DFT results

When Cu(111)-supported Ru5 cluster (without surface reaction) is calculated with RPBE (remark: the same calculation in r2SCAN+rVV10 missed its lab check; the program warned about an electronic state; its magnetic state differs between methods), the energy of the heaped or upright form less the flat-lying form is -0.07 eV.
We ran rev-vdW-DF2 on a 5-atom Au cluster on the hydroxylated α-Al₂O₃(0001) surface (bridging OH density 15.3 nm⁻²) (without surface reaction) (remark: the same calculation in r2SCAN+rVV10 missed its lab check; a larger cell may hold a lower, longer shape; the flat form isn't level) and found that its energy of the heaped or upright form less the flat-lying form is -0.52 eV.
We ran DFT-PBEsol on a cluster of 5 Ti atoms on the clean β-Mo₂N(001) surface (without surface reaction) (remark: the same calculation in r2SCAN+rVV10 missed its lab check; rests on an intact structure that is metastable against reacting with the surface) and found that its energy of the heaped or upright form less the flat-lying form is 0.68 eV.
When a 6-atom Al cluster on the bare TiN(100) surface (without surface reaction) is calculated with DFT-PBEsol (remark: the same calculation in r2SCAN+rVV10 missed its lab check), the energy of the heaped or upright form less the flat-lying form is 0.71 eV.
When 4-atom Ru cluster on α-SiO₂(101) (cristobalite) with a surface F density of 4.9 nm⁻² (without surface reaction) is calculated with DFT-PBEsol (remark: the same calculation in r2SCAN+rVV10 missed its lab check; rests on an intact structure that is metastable against reacting with the surface; the flat form may be barely stable, or a saddle), the energy of the heaped or upright form less the flat-lying form is -0.09 eV.
When a 2-atom Mo cluster on monolayer 1T-HfS2 (unreacted with the surface) is calculated with r2SCAN+rVV10 (remark: this method missed its lab check; rests on an intact structure that is metastable against reacting with the surface), the energy of the heaped or upright form less the flat-lying form is 0.41 eV.
We ran DFT-PBEsol on a 5-atom Rh cluster on graphene (unreacted with the surface) (remark: the same calculation in r2SCAN+rVV10 missed its lab check) and found that its energy of the heaped or upright form less the flat-lying form is -0.60 eV.
We ran DFT-PBEsol on nickel cluster (n = 6) on a monolayer MoS₂ support (without surface reaction) (remark: the same calculation in r2SCAN+rVV10 missed its lab check) and found that its energy of the heaped or upright form less the flat-lying form is 0.76 eV.
When Ti(0001)-supported Sn2 cluster (without surface reaction) is calculated with DFT-PBEsol (remark: the same calculation in r2SCAN+rVV10 missed its lab check; the program warned about an electronic state; the slab's magnetism may be an artefact), the energy of the heaped or upright form less the flat-lying form is 2.72 eV.
When Mo(110)-supported Bi6 cluster (without surface reaction) is calculated with DFT-PBEsol (remark: the same calculation in r2SCAN+rVV10 missed its lab check), the energy of the heaped or upright form less the flat-lying form is 4.58 eV.
We ran HSE06+D3(BJ)//r2SCAN+rVV10 on a 2-atom Ag cluster on monolayer h-BN (unreacted with the surface) (remark: the same calculation in r2SCAN+rVV10 missed its lab check) and found that its energy of the heaped or upright form less the flat-lying form is -0.07 eV.
We ran rev-vdW-DF2 on Ta_6 on clean Si(100)-p(2×2) with buckled dimers (without surface reaction) (remark: the same calculation in r2SCAN+rVV10 missed its lab check; an atom lies within the surface; a larger cell may hold a lower, longer shape; rests on an intact structure that is metastable against reacting with the surface; the flat form isn't level) and found that its energy of the heaped or upright form less the flat-lying form is 0.39 eV.
When rhodium cluster (n = 6) on a monolayer MoTe₂ support (without surface reaction) is calculated with HSE06+D3(BJ)//r2SCAN+rVV10 (remark: the same calculation in r2SCAN+rVV10 missed its lab check; rests on an intact structure that is metastable against reacting with the surface; the flat form isn't level), the energy of the heaped or upright form less the flat-lying form is -0.32 eV.
We ran RPBE on a 3-atom Rh cluster on θ-TaN(0001), with a full layer of NH in the places of the next N (unreacted with the surface) (remark: the same calculation in r2SCAN+rVV10 missed its lab check; rests on an intact structure that is metastable against reacting with the surface; an idealized termination) and found that its energy of the heaped or upright form less the flat-lying form is -1.26 eV.
We ran RPBE on Ag(111)-supported Ir5 cluster (without surface reaction) (remark: the same calculation in r2SCAN+rVV10 missed its lab check; rests on an intact structure that is metastable against reacting with the surface) and found that its energy of the heaped or upright form less the flat-lying form is 0.28 eV.
We ran HSE06+D3(BJ)//r2SCAN+rVV10 on antimony cluster (n = 2) on a monolayer WS₂ support (without surface reaction) (remark: the same calculation in r2SCAN+rVV10 missed its lab check) and found that its energy of the heaped or upright form less the flat-lying form is 0.18 eV.
When a 4-atom Ag cluster on bare Ge(100), with buckled dimers (p(2×2)) (unreacted with the surface) is calculated with r2SCAN+rVV10 (remark: this method missed its lab check; may include a change of the surface itself; an atom lies within the surface), the energy of the heaped or upright form less the flat-lying form is 0.77 eV.
When a supported Fe_4 cluster on bare m-HfO₂(-111) (without surface reaction) is calculated with rev-vdW-DF2 (remark: the same calculation in r2SCAN+rVV10 missed its lab check), the energy of the heaped or upright form less the flat-lying form is -0.05 eV.
When Ir(111)-supported Ta6 cluster (without surface reaction) is calculated with r2SCAN+rVV10 (remark: this method missed its lab check; a larger cell may hold a lower, longer shape; the program warned about an electronic state), the energy of the heaped or upright form less the flat-lying form is 0.77 eV.
When Pt(111)-supported Ru5 cluster (without surface reaction) is calculated with RPBE (remark: the same calculation in r2SCAN+rVV10 missed its lab check), the energy of the heaped or upright form less the flat-lying form is 0.11 eV.
We ran rev-vdW-DF2 on a 5-atom Rh cluster on the bare GaN(10-10) surface (without surface reaction) (remark: the same calculation in r2SCAN+rVV10 missed its lab check; a larger cell may hold a lower, longer shape) and found that its energy of the heaped or upright form less the flat-lying form is 0.36 eV.
We ran rev-vdW-DF2 on a 6-atom Zn cluster on the bare AlN(10-10) surface (without surface reaction) (remark: the same calculation in r2SCAN+rVV10 missed its lab check; a larger cell may hold a lower, longer shape) and found that its energy of the heaped or upright form less the flat-lying form is 0.03 eV.
We ran DFT-PBEsol on Ru(0001)-supported Ir5 cluster (without surface reaction) (remark: the same calculation in r2SCAN+rVV10 missed its lab check; a larger cell may hold a lower, longer shape) and found that its energy of the heaped or upright form less the flat-lying form is 1.51 eV.
When titanium cluster (n = 5) on a monolayer WSe₂ support (without surface reaction) is calculated with rev-vdW-DF2 (remark: the same calculation in r2SCAN+rVV10 missed its lab check; rests on an intact structure that is metastable against reacting with the surface), the energy of the heaped or upright form less the flat-lying form is -0.85 eV.
We ran r2SCAN+rVV10 on W(110)-supported Fe6 cluster (without surface reaction) (remark: this method missed its lab check) and found that its energy of the heaped or upright form less the flat-lying form is 1.24 eV.
We ran RPBE on Co(0001)-supported Ir4 cluster (without surface reaction) (remark: the same calculation in r2SCAN+rVV10 missed its lab check; a larger cell may hold a lower, longer shape; rests on an intact structure that is metastable against reacting with the surface) and found that its energy of the heaped or upright form less the flat-lying form is 1.30 eV.
When an adsorbed Au4 cluster on otherwise adsorbate-free wurtzite ZnO(10-10) (without surface reaction) is calculated with HSE06+D3(BJ)//r2SCAN+rVV10 (remark: the same calculation in r2SCAN+rVV10 missed its lab check; a larger cell may hold a lower, longer shape), the energy of the heaped or upright form less the flat-lying form is 0.13 eV.
We ran RPBE on a 5-atom Rh cluster on bare W-terminated WC(0001) (without surface reaction) (remark: the same calculation in r2SCAN+rVV10 missed its lab check; a larger cell may hold a lower, longer shape) and found that its energy of the heaped or upright form less the flat-lying form is 2.66 eV.
We ran DFT-PBEsol on a 3-atom Cu cluster on bare GaAs(110) (unreacted with the surface) (remark: the same calculation in r2SCAN+rVV10 missed its lab check; an atom lies within the surface) and found that its energy of the heaped or upright form less the flat-lying form is -0.04 eV.
We ran rev-vdW-DF2 on a 5-atom Rh cluster on monolayer 1T-PtSe2 (unreacted with the surface) (remark: the same calculation in r2SCAN+rVV10 missed its lab check; rests on an intact structure that is metastable against reacting with the surface; the flat form isn't level) and found that its energy of the heaped or upright form less the flat-lying form is -0.56 eV.
When cobalt cluster (n = 4) on a monolayer MoSe₂ support (without surface reaction) is calculated with HSE06+D3(BJ)//r2SCAN+rVV10 (remark: the same calculation in r2SCAN+rVV10 missed its lab check; rests on an intact structure that is metastable against reacting with the surface; the program warned about an electronic state), the energy of the heaped or upright form less the flat-lying form is 0.23 eV.
We ran RPBE on Al(111)-supported Au2 cluster (without surface reaction) (remark: the same calculation in r2SCAN+rVV10 missed its lab check) and found that its energy of the heaped or upright form less the flat-lying form is 1.19 eV.